{"formula": "monoclinic As2Se3", "sg": "P21/c", "case": "As on Se's site, site 4e at 0.13 0.62 0.6", "xc": "DFT-HSE06", "remark": "further charges may be stable", "transition level above valence band (+1/0) [eV]": 0.92, "transition level below conduction band (+1/0) [eV]": 1.16, "transition level above valence band (0/-1) [eV]": 1.07, "transition level below conduction band (0/-1) [eV]": 1.00}
{"formula": "Mg3Ta6O11 (magnesium tantalum oxide)", "sg": "No. 164", "case": "(01-11) surface, terminated by Ta4O5 over Mg, from the bulk band edges", "xc": "DFT-HSE06", "electron affinity [eV]": 2.6}
{"formula": "ε-Bi2O3", "sg": "Pccn", "case": "self-trapped electron", "xc": "DFT-r2SCAN", "remark": "no self-trapped carrier was found", "trapping energy [eV]": 0.00}
{"formula": "SrY2O4", "sg": "Cmcm", "case": "Sr on Y's site", "xc": "r2SCAN with HSE06 band edges", "remark": "further charges may be stable", "transition level above valence band (0/-1) [eV]": 1.07, "transition level below conduction band (0/-1) [eV]": 3.62}
{"formula": "Na2HgO2 (sodium mercury oxide)", "sg": "No. 139", "case": "Na vacancy defect (Vac_Na)", "xc": "r2SCAN with HSE06 band edges", "remark": "further charges may be stable", "unpaired electrons (charge 0)": 1, "unpaired electrons (charge -1)": 0.00}
{"formula": "Sr5Cd2Sb5F", "sg": "Cmcm", "case": "(001) surface, ending in Sb over Sr2SbF", "xc": "r2SCAN+rVV10", "work function [eV]": 4.3}
{"formula": "LiMnPO4", "sg": "Cmcm", "case": "(010) surface, ending in half a plane of O over Li, from the bulk band edges", "xc": "r2SCAN+U", "ionization potential [eV]": 7.1}
{"formula": "La2NiPt0.5Ti0.5O6", "sg": "No. 14", "case": "chemically disordered alloy", "xc": "r2SCAN+U", "mixing energy [meV/atom]": -0.2, "interaction parameter [eV per shared site]": -0.010, "net spin moment [μB/atom]": 0.00, "density [g/cm³]": 7.46, "volume above Vegard's law [%]": 0.0}
{"formula": "monoclinic zirconia", "sg": "No. 14", "case": "Sr dopant on a Zr site next to a Ti dopant on a Zr site (Sr_Zr–Ti_Zr)", "xc": "DFT-r2SCAN", "remark": "the host may rearrange around Sr_Zr–Ti_Zr(0)", "transition level above valence band (0/-2) [eV]": 0.66}
{"formula": "Mg2HfO4 (magnesium hafnium oxide)", "sg": "No. 12", "case": "Cl dopant on an O site (Cl_O), 4i site, fractional coordinates 0.45, 0, 0.21, growth regime where this defect forms most readily", "xc": "r2SCAN with HSE06 band edges", "remark": "further charges may be stable", "formation energy with Fermi level at valence band top (charge +1) [eV]": -3.17, "formation energy with Fermi level at valence band top (charge -1) [eV]": 7.87}
{"formula": "ordered Ga0.75Al0.25N", "sg": "No. 8", "case": "Si dopant on a Ga site (Si_Ga), site 2a: 0 0 0", "xc": "DFT-HSE06", "remark": "further charges may be stable", "transition level above valence band (+1/0) [eV]": 3.69, "transition level below conduction band (+1/0) [eV]": 0.04}
{"formula": "Ti3Sn", "sg": "Cmcm", "xc": "DFT-r2SCAN", "net moment [μB per atom]": 0.0}